Computed values

[LAK on r2SCAN geometries] low-density a-InGaZnO₄ (ρ = 5.24 g/cm³), O atom (bonded to 1 In, 1 Ga and 2 Zn; 2.55 Å from the defect) at an O vacancy (charge 0; the missing O was bonded to 1 In, 1 Ga and 2 Zn; nearest metals Ga at 1.5 Å, In at 1.9 Å, Zn at 2.4 Å, Zn at 2.5 Å and Zn at 3.6 Å) (remark: such values missed their lab check; a learned potential made the glass): quadrupole coupling C_Q of ¹⁷O = 3.53 MHz